Computed values

compound	space group	case	method	result	experiment
TiAl2	Cmcm	(001) surface, 5.6 Å film	DFT-PBEsol	work function 4.21 eV	-
TaW₂	Fmmm	-	DFT-PBEsol	formation energy -0.07 eV per atom	-
hexagonal Na3Sb	P63/mmc	(0001) surface, 14.2 Å film	DFT-PBE	electron affinity 2.25 eV	Na3Sb (hexagonal, P63/mmc): electron affinity = 2.5 eV (n-type photocathode)
In₄SeS₃	R3m	-	PBE+D3(BJ)	formation energy -0.56 eV per atom	-